Simulation summary

r2SCAN+rVV10 run on Ag2TiV2Te6 (C2/m) finished: principal EFG component Vzz at the V site = -2.07 ×10²¹ V/m², V quadrupolar asymmetry parameter ηQ = 0.47, magnitude of CQ(V) = 2.60 MHz, highest V NQR frequency = 0.545 MHz
r2SCAN+rVV10 run on C17H13CoN2Se2 (P-1) finished: principal EFG component Vzz at the Co site = 11.6 ×10²¹ V/m², Co quadrupolar asymmetry parameter ηQ = 0.18, magnitude of CQ(Co) = 118 MHz, highest Co NQR frequency = 25.2 MHz
r2SCAN+rVV10 run on C11H7ClFN3O (Cc) finished: principal EFG component Vzz at the O site = -15.6 ×10²¹ V/m², O quadrupolar asymmetry parameter ηQ = 0.13, magnitude of CQ(O) = 9.68 MHz, highest O NQR frequency = 2.89 MHz, principal EFG component Vzz at the Cl site = 34.8 ×10²¹ V/m², Cl quadrupolar asymmetry parameter ηQ = 0.09
r²SCAN run on V2RhC (R-3m) finished: principal EFG component Vzz at the V site = 0.63 ×10²¹ V/m², V quadrupolar asymmetry parameter ηQ = 0.00, magnitude of CQ(V) = 0.797 MHz, highest V NQR frequency = 0.171 MHz, principal EFG component Vzz at the Rh site = -0.28 ×10²¹ V/m², Rh quadrupolar asymmetry parameter ηQ = 0.00
r2SCAN+U run on MnTa2(P2O7)3 (P21/c) finished: principal EFG component Vzz at the Mn site = 1.95 ×10²¹ V/m², Mn quadrupolar asymmetry parameter ηQ = 0.73, magnitude of CQ(Mn) = 15.6 MHz, highest Mn NQR frequency = 4.32 MHz, principal EFG component Vzz at the Ta site = -4.73 ×10²¹ V/m², Ta quadrupolar asymmetry parameter ηQ = 0.86
r²SCAN run on Ba2SrTeO6 (C2/m) finished: principal EFG component Vzz at the Ba site = -3.91 ×10²¹ V/m², Ba quadrupolar asymmetry parameter ηQ = 0.74, magnitude of CQ(Ba) = 22.3 MHz, highest Ba NQR frequency = 12.1 MHz, principal EFG component Vzz at the Sr site = -1.22 ×10²¹ V/m², Sr quadrupolar asymmetry parameter ηQ = 0.75
r²SCAN run on La3NiGaS7 (P63) finished: principal EFG component Vzz at the La site = -10.5 ×10²¹ V/m², La quadrupolar asymmetry parameter ηQ = 0.97, magnitude of CQ(La) = 52.1 MHz, highest La NQR frequency = 10.0 MHz, principal EFG component Vzz at the Ni site = 1.18 ×10²¹ V/m², Ni quadrupolar asymmetry parameter ηQ = 0.00
r²SCAN run on La6Pt3Ag (P21/m) finished: principal EFG component Vzz at the Ag site = -4.89 ×10²¹ V/m², Ag quadrupolar asymmetry parameter ηQ = 0.45
r2SCAN+U+rVV10 run on RbTi2Cl8 (P-1) finished: principal EFG component Vzz at the Rb site = -1.52 ×10²¹ V/m², Rb quadrupolar asymmetry parameter ηQ = 0.09, magnitude of CQ(Rb) = 4.90 MHz, highest Rb NQR frequency = 2.45 MHz, principal EFG component Vzz at the Ti site = 3.65 ×10²¹ V/m², Ti quadrupolar asymmetry parameter ηQ = 0.63
r²SCAN run on Ti5TaSn2 (P-4m2) finished: principal EFG component Vzz at the Ta site = 9.93 ×10²¹ V/m², Ta quadrupolar asymmetry parameter ηQ = 0.00, magnitude of CQ(Ta) = 761 MHz, highest Ta NQR frequency = 163 MHz, principal EFG component Vzz at the Sn site = 0.87 ×10²¹ V/m², Sn quadrupolar asymmetry parameter ηQ = 0.72
r2SCAN+U run on Cr4OF11 (P1) finished: principal EFG component Vzz at the O site = -10.9 ×10²¹ V/m², O quadrupolar asymmetry parameter ηQ = 0.98, magnitude of CQ(O) = 6.73 MHz, highest O NQR frequency = 1.79 MHz
r2SCAN+rVV10 run on magnesium telluride (MgTe) (Cmcm) finished: principal EFG component Vzz at the Mg site = 0.62 ×10²¹ V/m², Mg quadrupolar asymmetry parameter ηQ = 0.09, magnitude of CQ(Mg) = 2.97 MHz, highest Mg NQR frequency = 0.891 MHz, principal EFG component Vzz at the Te site = -3.44 ×10²¹ V/m², Te quadrupolar asymmetry parameter ηQ = 0.25
r²SCAN run on Hf4AgAuN2 (Amm2) finished: principal EFG component Vzz at the Ag site = 12.5 ×10²¹ V/m², Ag quadrupolar asymmetry parameter ηQ = 0.07
r2SCAN+rVV10 run on difluorochloronium tetrafluoroborate ((ClF2)(BF4)) (P21/c) finished: principal EFG component Vzz at the B site = -0.62 ×10²¹ V/m², B quadrupolar asymmetry parameter ηQ = 0.77, magnitude of CQ(B) = 0.613 MHz, highest B NQR frequency = 0.335 MHz, principal EFG component Vzz at the Cl site = -76.5 ×10²¹ V/m², Cl quadrupolar asymmetry parameter ηQ = 0.23
r2SCAN+rVV10 run on BaAuP (P213) finished: principal EFG component Vzz at the Ba site = 0.78 ×10²¹ V/m², Ba quadrupolar asymmetry parameter ηQ = 0.00, magnitude of CQ(Ba) = 4.43 MHz, highest Ba NQR frequency = 2.21 MHz, principal EFG component Vzz at the P site = -6.04 ×10²¹ V/m², P quadrupolar asymmetry parameter ηQ = 0.00
r²SCAN run on Sr2Au3Sn5 (Ibam) finished: principal EFG component Vzz at the Sr site = 2.06 ×10²¹ V/m², Sr quadrupolar asymmetry parameter ηQ = 0.41, magnitude of CQ(Sr) = 15.2 MHz, highest Sr NQR frequency = 2.49 MHz
r2SCAN+U run on Sr4CoFeO8 (Cmmm) finished: principal EFG component Vzz at the Co site = 10.6 ×10²¹ V/m², Co quadrupolar asymmetry parameter ηQ = 0.00, magnitude of CQ(Co) = 108 MHz, highest Co NQR frequency = 23.1 MHz, principal EFG component Vzz at the Fe site = 1.32 ×10²¹ V/m², Fe quadrupolar asymmetry parameter ηQ = 0.02
r2SCAN+rVV10 run on Tl2SrThCl8 (Pmmm) finished: principal EFG component Vzz at the Tl site = 6.08 ×10²¹ V/m², Tl quadrupolar asymmetry parameter ηQ = 0.56, principal EFG component Vzz at the Sr site = -3.72 ×10²¹ V/m², Sr quadrupolar asymmetry parameter ηQ = 0.77, magnitude of CQ(Sr) = 27.4 MHz, highest Sr NQR frequency = 4.34 MHz
r2SCAN+rVV10 run on Sn3AsS6 (P21/m) finished: principal EFG component Vzz at the As site = -14.9 ×10²¹ V/m², As quadrupolar asymmetry parameter ηQ = 0.01, magnitude of CQ(As) = 112 MHz, highest As NQR frequency = 56.1 MHz
r²SCAN run on MnRuAl12 (Amm2) finished: principal EFG component Vzz at the Mn site = 1.12 ×10²¹ V/m², Mn quadrupolar asymmetry parameter ηQ = 0.35, magnitude of CQ(Mn) = 8.92 MHz, highest Mn NQR frequency = 2.62 MHz, principal EFG component Vzz at the Ru site = 2.14 ×10²¹ V/m², Ru quadrupolar asymmetry parameter ηQ = 0.06
r²SCAN run on YZr2B6 (P6/mmm) finished: principal EFG component Vzz at the B site = -0.30 ×10²¹ V/m², B quadrupolar asymmetry parameter ηQ = 0.40, magnitude of CQ(B) = 0.294 MHz, highest B NQR frequency = 0.151 MHz
r²SCAN run on NbPd6Te (P4/mmm) finished: principal EFG component Vzz at the Nb site = 0.54 ×10²¹ V/m², Nb quadrupolar asymmetry parameter ηQ = 0.00, magnitude of CQ(Nb) = 4.14 MHz, highest Nb NQR frequency = 0.690 MHz, principal EFG component Vzz at the Te site = -2.13 ×10²¹ V/m², Te quadrupolar asymmetry parameter ηQ = 0.00
r²SCAN run on CuZnSe2 (P3m1) finished: principal EFG component Vzz at the Cu site = -3.65 ×10²¹ V/m², Cu quadrupolar asymmetry parameter ηQ = 0.00, magnitude of CQ(Cu) = 19.4 MHz, highest Cu NQR frequency = 9.70 MHz, principal EFG component Vzz at the Zn site = 0.20 ×10²¹ V/m², Zn quadrupolar asymmetry parameter ηQ = 0.00
r2SCAN+rVV10 run on Cs5SiAs3 (Pnma) finished: principal EFG component Vzz at the Si site = 5.27 ×10²¹ V/m², Si quadrupolar asymmetry parameter ηQ = 0.08
r²SCAN run on La5Pd2Ge2 (Cmce) finished: principal EFG component Vzz at the Pd site = -6.77 ×10²¹ V/m², Pd quadrupolar asymmetry parameter ηQ = 0.02, magnitude of CQ(Pd) = 108 MHz, highest Pd NQR frequency = 32.4 MHz, principal EFG component Vzz at the Ge site = 9.80 ×10²¹ V/m², Ge quadrupolar asymmetry parameter ηQ = 0.38
r2SCAN+U run on K2Fe(CO3)2 (C2/m) finished: principal EFG component Vzz at the C site = 2.90 ×10²¹ V/m², C quadrupolar asymmetry parameter ηQ = 0.06
r²SCAN run on BaRhIrB2 (I-4m2) finished: principal EFG component Vzz at the B site = 1.19 ×10²¹ V/m², B quadrupolar asymmetry parameter ηQ = 0.39, magnitude of CQ(B) = 1.17 MHz, highest B NQR frequency = 0.600 MHz
r2SCAN+rVV10 run on cesium thiocyanate (CsSCN) (Pnma) finished: principal EFG component Vzz at the Cs site = -3.27 ×10²¹ V/m², Cs quadrupolar asymmetry parameter ηQ = 0.38, magnitude of CQ(Cs) = 0.271 MHz, highest Cs NQR frequency = 0.057 MHz, principal EFG component Vzz at the C site = -3.35 ×10²¹ V/m², C quadrupolar asymmetry parameter ηQ = 0.00
r²SCAN run on SrCa4P8 (C2/m) finished: principal EFG component Vzz at the Sr site = 8.13 ×10²¹ V/m², Sr quadrupolar asymmetry parameter ηQ = 0.26, magnitude of CQ(Sr) = 60.0 MHz, highest Sr NQR frequency = 9.94 MHz
r²SCAN run on Sc3Sn (Pm-3m) finished: principal EFG component Vzz at the Sc site = -3.23 ×10²¹ V/m², Sc quadrupolar asymmetry parameter ηQ = 0.00, magnitude of CQ(Sc) = 17.2 MHz, highest Sc NQR frequency = 3.69 MHz, principal EFG component Vzz at the Sn site = 0.00 ×10²¹ V/m²
r²SCAN run on Nb5GaSn2 (I4/mcm) finished: principal EFG component Vzz at the Ga site = 4.89 ×10²¹ V/m², Ga quadrupolar asymmetry parameter ηQ = 0.00, magnitude of CQ(Ga) = 20.2 MHz, highest Ga NQR frequency = 10.1 MHz, principal EFG component Vzz at the Sn site = 10.5 ×10²¹ V/m², Sn quadrupolar asymmetry parameter ηQ = 0.09
r²SCAN run on CeCoH6 (R-3m) finished: principal EFG component Vzz at the Co site = -2.21 ×10²¹ V/m², Co quadrupolar asymmetry parameter ηQ = 0.00, magnitude of CQ(Co) = 22.5 MHz, highest Co NQR frequency = 4.81 MHz, principal EFG component Vzz at the H site = 1.06 ×10²¹ V/m², H quadrupolar asymmetry parameter ηQ = 0.37